Formula, Space group, Case, Functional, Net moment [μB per atom]
orthorhombic CoNi2RhAl4, Imma, -, PBEsol, 0.06
monoclinic CrPtS4, P2/m, -, RPBE, 0.40
orthorhombic divanadium pentasulfide, Cmmm, initial symmetry P2/m, PBE, 0.12
GdLaBr6, -, "two-dimensional crystal, same cell size and shape as GdYBr6", HSE06, 0.88